First-principles data

rev-vdW-DF2 gives surface-bound CHCHCCHCH on aluminum-terminated θ-CuAl2(001) a nearest surface Al distance from adsorbate C of 1.96 Å, a C-H bond length of the adsorbed species of 1.10 Å and a largest C-C bond length inside the adsorbate of 1.44 Å.
rev-vdW-DF2 gives the adsorbate cyclo[C(CHCH3)CHCHCHCH] on a NiAl(110) slab with Al and Ni both in the terminating layer a nearest surface Al distance from adsorbate C of 2.11 Å, a nearest surface Ni distance from adsorbate C of 2.12 Å and a largest C-C bond length inside the adsorbate of 1.52 Å.
rev-vdW-DF2 gives CH3CCH2* on Al-terminated RuAl(100) a nearest surface Al distance from adsorbate C of 2.02 Å, a max. C-H bond length (adsorbate) of 1.11 Å and a largest C-C bond length inside the adsorbate of 1.51 Å.
rev-vdW-DF2 gives Al(C2H5)3I* on Al-terminated Al3Ti(110) a nearest surface Al distance from adsorbate C of 2.10 Å, a nearest surface Al distance from adsorbate I of 2.90 Å, a max. Al-C bond length (adsorbate) of 2.25 Å, a largest C-C bond length inside the adsorbate of 1.54 Å and an Al-I bond length of the adsorbed species of 2.72 Å.
rev-vdW-DF2 predicts that C2H2 adsorbed on an aluminum-terminated γ-TiAl(110) slab has a nearest surface Al distance from adsorbate C of 2.04 Å, a nearest surface Ti distance from adsorbate C of 2.20 Å, a C-H bond length of the adsorbed species of 1.10 Å and an intra-adsorbate C–C bond length of 1.47 Å.
rev-vdW-DF2 predicts that Al/Sc-terminated Al3Sc(111) with adsorbed COH has a nearest surface Al distance from adsorbate C of 1.98 Å, a nearest surface Sc distance from adsorbate C of 2.25 Å, a nearest surface Sc distance from adsorbate O of 2.24 Å, a C-O bond length of the adsorbed species of 1.44 Å and an O-H bond length of the adsorbed species of 0.98 Å.
r2SCAN+rVV10 gives C2H4 precursor or reactant on an unpassivated α-Al2O3(0001) surface (adsorbed as the whole molecule, 0.73 per square nanometre) a minimum C-Al distance between adsorbate C and surface Al of 2.39 Å, a maximum change in C–C bond length upon adsorption of 0.015 Å and a maximum change in C–H bond length upon adsorption of 0.004 Å.
r2SCAN+rVV10 predicts that ZnEt2 adsorbed on bare AlN(10-10) (coverage 0.59 per nm², intact) (remark: at best metastable, as a reacted form is lower in r2SCAN+rVV10) has a minimum C-Al distance between adsorbate C and surface Al of 2.13 Å, a minimum Zn-N distance between adsorbate Zn and surface N of 1.96 Å, a maximum change in Zn–C bond length upon adsorption of 0.229 Å and a maximum change in C–H bond length upon adsorption of 0.018 Å.